Computed values

- trigonal MgLaNi2Sb2 (P-3m1, no. 164), on the lattice of MgLaNi2As2: PBEsol+DMFT largest local d moment surviving at long times in the paramagnet 0.030 μ_B, highest instantaneous on-site magnetic moment of the d electrons 0.872 μ_B, quasiparticle mass enhancement 1.119
- SnNi3Ge2 (P6/mmm): PBEsol+DMFT largest local d moment surviving at long times in the paramagnet 0.054 μ_B, highest instantaneous on-site magnetic moment of the d electrons 0.971 μ_B, quasiparticle mass enhancement 1.173
- tetragonal YNiHgGe2 (I-4m2, no. 119), +2.25% biaxial strain in the (001) plane, other dimensions held: PBEsol+DMFT largest local d moment surviving at long times in the paramagnet 0.042 μ_B, highest instantaneous on-site magnetic moment of the d electrons 0.952 μ_B, quasiparticle mass enhancement 1.177
- cubic ScHfPtPd (F-43m, no. 216): PBEsol+DMFT largest local d moment surviving at long times in the paramagnet 0.012 μ_B, highest instantaneous on-site magnetic moment of the d electrons 0.771 μ_B, quasiparticle mass enhancement 1.005